Calculations on the (001) surface of MoNi2 (I4/mmm) (21.5 Å film) with MACE-MPA-0 (machine-learned potential) yield a surface energy of 2.36 J/m². Calculations on Cd substituting for Ga (site 4 of 6) in Ga6N3P2As (Pm) (1 in 12) with HSE yield a density of states within about 0.4 eV of the Fermi level of 0.063 states/eV per atom. With GGA-PBEsol, we obtain for a TiCoGe(10$\bar{1}$0) slab (P6$_{3}$mc, #186) (6.9 Å thin film) a work function of 4.78 eV. Calculations on a Sr$_{2}$CaZn$_{9}$(100) slab (C2/m, #12) (4.5 Å thin film) with r²SCAN yield a surface energy of 0.72 J/m².